Computed values

compound  space group  case  functional  remark  result
gaseous SiCpF3  -  name: (cyclopentadienyl)trifluorosilane  ωB97M-V//ωB97X-D3(BJ)  -  change in cation energy upon geometry optimization from the neutral structure -0.33 eV
H interstitial in 4:1:1 (In:Ga:Zn) amorphous In-Ga-Zn oxide  -  mean value over the sites  DD-PBE0  a learned potential made the glass; not checked against measurements; some of its traps are shallow in r2SCAN, and may ionise in a larger cell  trap depth E_c − E_t (-/+) -0.58 eV; CTL (+1/-1) depth from the CBM, including any downhill hop at each charge -0.58 eV
the aqueous cleavage of the Si-O bond of SiF3-OGe(OH)3 (a cluster model of SiGe's oxide) by F⁻  -  3 further explicit waters, etchant at 1 mol/L, associative path  ωB97M-V/SMD//B3LYP-D4  this method missed its lab check  gas-phase electronic contribution to the activation free energy at 25 °C 123.1 kJ/mol; continuum solvation component of the Gibbs free energy barrier at 25 °C -85.1 kJ/mol; ZPE correction to the activation free energy at 25 °C -6.8 kJ/mol; ΔH‡_thermal (25 °C, excl. ZPE) -7.5 kJ/mol; entropic component of the activation free energy (−TΔS, 25 °C) 16.8 kJ/mol
bare m-HfO2(-111) surface  -  C atom (bonded to 2 H, O and C) of intact adsorbed EtOH, adsorbed at a surface density of 0.76 × 10¹⁴ per cm²  HSE06 ΔSCF on r2SCAN+rVV10 geometries  its lab check passed, but had no case like this  E_B(C 1s) (adsorbate-free surface E_vac = 0, calibrated to one experimental line) 291.95 eV
bare (100) face of TiN  -  F atom (bonded to B) of intact adsorbed BF3, adsorbed at a surface density of 0.86 × 10¹⁴ per cm²  PBEsol ΔSCF on r2SCAN+rVV10 geometries  not checked against measurements  F 1s core-electron binding energy shift (ΔCEBE) relative to F bound to B in an isolated BF3 molecule once the adsorbate-free substrate's work function is added -5.08 eV
CH2CO/Mo(110) adsorption system  -  -  r2SCAN+rVV10//rev-vdW-DF2  the same calculation in rev-vdW-DF2 missed its lab check on binding energies  adsorption Gibbs free energy ΔG_ads(T, p) at T = 200 °C and p = 10 Pa, harmonic approximation -1.72 eV; adsorption Gibbs free energy ΔG_ads(T, p) at T = 300 °C and p = 10 Pa, harmonic approximation -1.44 eV; adsorption Gibbs free energy ΔG_ads(T, p) at T = 400 °C and p = 10 Pa, harmonic approximation -1.17 eV
the reaction AlH3(N(CH3)3)* → AlH3* + N(CH3)3* on Ru(0001)  -  -  RPBE//rev-vdW-DF2  this method puts whole depositions too far uphill  reaction energy relative to isolated adsorbed species, without coadsorbate interactions 0.96 eV
gas-phase dissociative ionization e⁻ + W(OMe)2 → W(OMe)⁺ + OCH3 + 2 e⁻  -  -  r2SCAN-D4//ωB97X-D3(BJ)  not checked against measurements; a ground state's spin is unsure  thermochemical threshold at 0 K 11.69 eV
TiSi  Pnma  H_i, most stable position, H coordination: 4 Ti + 4 Si  DFT (r2SCAN)  -  smallest ħω of the three localized H modes in a rigid host lattice 101 meV; second-lowest of the three local vibrational mode energies of H (host atoms fixed) 117 meV; highest of the three localised-mode energies of hydrogen (frozen host) 131 meV
α-cristobalite SiO2(101) with 4.9 Si-CH3 per nm² and adsorbed ZrCl4  -  molecular adsorption, coverage 0.61 nm⁻²  RPBE-D3//r2SCAN+rVV10  not checked against measurements  E_ads (negative for stable adsorption) -0.37 eV
one N atom replacing one O atom in a-InGaZnO4 at a reduced density of 5.24 g/cm³  -  O site, pre-defect bonds 1.84/1.84 Å to Ga and 2.04 Å to Zn, E_F = E_C, vs. ½N2 and ½O2  HISS  a learned potential made the glass; not checked against measurements, and a related check on crystals missed; one site in one model  defect formation energy, q = +1 6.32 eV; defect formation energy, q = -1 3.72 eV
amorphous Al2O3 with 7.2 OH/nm²  -  reaction C5H7O2* + H2 → Hacac + H* at a full inhibitor layer of acetylacetone (enol) (bound by Hacac + OH* → C5H7O2* + H2O; 3.6 per nm²), 1.11 nm² supercell, gas pressure 10 Pa  transition-state theory on optB88-vdW//r2SCAN+rVV10  r2SCAN+rVV10 missed its lab check on layers' densities and losses; one patch of a glass that a learned potential made; the loss may only thin the layer; the slab has a lower form  base-10 logarithm of the per-site net rate in s⁻¹ at 150 °C, assuming no competing reactions -18.5; base-10 logarithm of the per-site net rate in s⁻¹ at 250 °C, assuming no competing reactions -14.5; base-10 logarithm of the per-site net rate in s⁻¹ at 350 °C, assuming no competing reactions -11.7; base-10 logarithm of the per-site net rate in s⁻¹ at 450 °C, assuming no competing reactions -9.8
Ga-doped polar orthorhombic Hf0.5Zr0.5O2 (Pca2₁) with Ga on 12.5% of cation sites and charge-compensating vacancies on 3.12% of O sites  -  stress-free, single Hf14Zr14Ga4O62 special quasirandom structure, collective polarization reversal through the Pbcm intermediate with oxygen crossing the cation planes  HSE06 on r2SCAN+rVV10 geometries  not checked against measurements; includes an atom's hop to another site  switching barrier E_b 170.1 meV per formula unit
alpha-Ga2O3  R-3c  As on O's site  hybrid DFT (HSE06)  a charge may not be stable; the carriers may be the host's own; not checked against measurements  q_max (stable charge states) 7 e
HF/H3O⁺ pathway for Si–N cleavage of the SiO_xN_y model cluster Si(OSiH3)2(NH2)-NHSiH3 in water  -  explicit solvation by 3 extra waters, 1 molar etchant in preassociated form, associative channel  ωB97M-V/SMD//B3LYP-D4  this method missed its lab check  electronic complexation energy (reactant complex minus separated reactants) -84.6 kJ/mol; ΔE_elec of TS1 (Si–F formation, 2 H transfers) vs. separated reactants -76.9 kJ/mol; electronic energy of formation of the first intermediate (adduct) from the isolated reactants -130.8 kJ/mol; E_el(TS2, H transfer) − E_el(separated reactants) -115.2 kJ/mol; ΔE_elec of INT2 (adduct) vs. separated reactants -135.8 kJ/mol; electronic energy of TS3 (Si–O bond formation) relative to separated reactants -130.7 kJ/mol
vapor-phase conversion of RhCl(CO)2 into RhH(SiHCl2)Cl(CO)2 via SiH2Cl2 oxidative addition  -  -  ωB97X-D3(BJ)  -  silicon–hydrogen distance across the broken bond in the product 2.03 Å; BO_Mayer(Si–H) of the broken bond in the product 0.20; product Rh-Si bond length (bond formed by the reaction) 2.27 Å; MBO of the newly formed Rh–Si bond in the product 0.99; product Rh-H bond length (bond formed by the reaction) 1.57 Å; MBO of the newly formed Rh–H bond in the product 0.75
a free-standing (101) film of 6 cation layers cut from rutile (P42/mnm) TiO2  -  at +2% biaxial strain, bare  one-shot HSE06 on r2SCAN+rVV10 orbitals and geometries  not checked against measurements; the k-mesh can miss a band edge  mean IE of the two faces 7.59 eV
(32-52) TB in h.c.p. Hf  -  -  DFT (r2SCAN)  not checked against measurements  work of separation of the perfect crystal along the grain boundary planes 4.18 J m-2
gas-phase dissociative ionization e⁻ + SeMe(SMe) → Se(SMe)⁺ + CH3 + 2 e⁻  -  -  r2SCAN-D4//ωB97X-D3(BJ)  not checked against measurements  thermochemical threshold at 0 K 10.54 eV
HNMe2 adsorbed on a free monolayer of MoS2, with one top S in 16 missing  -  molecular adsorption, coverage 0.72 nm⁻²  r2SCAN+rVV10  -  smallest interatomic distance between non-bonded adsorbate N and surface S atoms 3.11 Å
wurtzite AlN doped with 33.3% Lu on the cation sites  -  (0001)-oriented film at +2% biaxial strain, single Al32Lu16N48 special quasirandom structure, monodomain  DFT (PBEsol)  not checked against measurements  elastic stiffness C11 254 GPa; elastic stiffness C12 124 GPa; elastic stiffness C13 121 GPa; elastic stiffness C33 176 GPa; elastic stiffness C44 97 GPa
CaMgSi2O6 in the amorphous state  -  reaction Si-O + H2O → Si-OH + H-O of one molecule with one Si-O bond, one site chosen for a low-lying TS, bond length 1.61 Å, attacked Si neighbors: 4 O, leaving O neighbors: 1 Si + 3 Ca, angles to the bond: 94°, 105°, 136°  r2SCAN on r2SCAN+rVV10 geometries  barely checked against measurements; a learned potential made the glass; other bonds change too; probably about 0.2 eV too low, to judge by coupled cluster on molecules; the search is unsure in glasses with a metal; the highest of 2 saddles; the attacked bond doesn't fully break  TS energy (relative to the isolated molecule and bare glass) 0.40 eV
AlHF2(a) → AlHF(a) + F(a) on CoAl(110)-Al/Co  -  -  harmonic transition-state theory on rev-vdW-DF2  this method missed its lab check on barriers  log10 of the forward rate coefficient in s⁻¹ at 200 °C 5.7; log10 of the forward rate coefficient in s⁻¹ at 300 °C 7.0; log10 of the forward rate coefficient in s⁻¹ at 400 °C 7.9; log10(k_rev/s⁻¹) at 300 °C, per site at unit coverages 12.1; log10 of the reactive sticking coefficient at 300 °C 0.0
the gas-phase dissociative electron attachment e⁻ + AlBr2I → AlBr2⁻ + I  -  -  ωB97M-V//ωB97X-D3(BJ)  not checked against measurements  thermochemical threshold at 0 K 0.78 eV
Mg_Si defect 3.1 Å beneath the Ni-terminated (100) surface of δ-Ni2Si  -  axes chosen so that b < a < c  RPBE on rescaled rev-vdW-DF2 geometries  the same calculation in rev-vdW-DF2 missed its lab check on pure metals  energy change on moving the impurity to this site from an equivalent site 3.5 Å below the surface 0.10 eV
indium zinc oxide (amorphous, 2 In per 1 Zn)  -  In atom (bonded to 6 O at 2.09 to 2.57 Å), non-defective cell, melt-quench realization 2  DFT (r2SCAN)  such values missed their lab check, which had only other elements; a learned potential made the glass  ¹¹⁵In quadrupolar coupling constant C_Q -185 MHz; EFG asymmetry parameter η 0.60
wurtzite AlN with Zn on 6.25% of the cation sites and W on 2.08% of the cation sites  -  stress-free, one quasi-random Al44Zn3WN48 cell  r2SCAN+rVV10  -  average Born dynamical charge of N transverse to the c axis -2.53 e; mean BEC of N along c -2.71 e
amorphous Ga-Zn oxide (Ga:Zn = 1:1)  -  Zn atom (neighbours O at 1.93, 1.98 and 2.10 Å; nearest metal Ga at 2.84 Å; 1.86 Å from the defect) at an O vacancy (charge +1; the missing O was bonded to 2 Ga and 2 Zn; nearest metals Zn at 1.9 Å, Ga at 2.0 Å, Ga at 2.5 Å, Zn at 2.6 Å and Zn at 3.1 Å)  HSE06 on r2SCAN geometries  not checked against measurements; a learned potential made the glass; the isotropic part lacks core polarization; this form is never the stable one in HSE06  ⁶⁷Zn isotropic hf coupling 246 MHz; principal ⁶⁷Zn HFCC (smallest in magnitude) 235 MHz; intermediate-magnitude ⁶⁷Zn A-tensor principal component 237 MHz; largest-magnitude principal value of the ⁶⁷Zn hyperfine tensor 266 MHz
diamond cubic Si  Fd-3m  Pt on Si's site next to interstitial C, charge -1, spin 1/2, about Cs symmetry, nucleus: C with 3 Si at 1.81 to 1.87 Å, part of the defect and with the most spin  hybrid DFT (HSE06)  -  smallest-magnitude principal value of the ¹³C hyperfine tensor 7.56 MHz; intermediate-magnitude principal value of the ¹³C hyperfine tensor 8.95 MHz; ¹³C hyperfine principal value A_zz (largest in magnitude) 161 MHz; core contribution to A_iso(¹³C) -60.2 MHz
isolated Ca⁰–La⁰ atom pair  -  lowest-energy state found, separate α and β spatial orbitals  scalar-relativistic LDA  unlike r2SCAN's  N↑ − N↓ at 0.4 Å separation 3; N↑ − N↓ at 0.45 Å separation 3; N↑ − N↓ at 2 Å separation 1; N↑ − N↓ at 2.2 Å separation 1
reaction Cu(dmap)2* → Cu(dmap)* + dmap* on Al-terminated θ-CuAl2(001) precovered with 1.1 dmap per nm²  -  1.83 nm² cell, dmap: 1-dimethylamino-2-propoxide  harmonic transition-state theory on optB88-vdW//rev-vdW-DF2  the same calculation in rev-vdW-DF2 missed its lab check on clean surfaces' barriers; the surface itself rearranges; may be too fast, as any rise to the separated fragments isn't counted  log10 of the forward rate coefficient in s⁻¹ at 200 °C 10.3; log10 of the forward rate coefficient in s⁻¹ at 300 °C 10.7; log10 of the forward rate coefficient in s⁻¹ at 400 °C 11.0; log10 of the reactive sticking probability at 300 °C, assuming no blocking by the layer 0.0
isolated N⁰–Re⁰ atom pair  -  most stable electronic state found, E = 0 for the dissociated atoms  scalar-relativistic ωB97M-V  not checked against measurements; lacks spin-orbit coupling, which matters here  interatomic potential energy U(r) at r = 1.4 Å -2.463 eV; interatomic potential energy U(r) at r = 1.5 Å -4.326 eV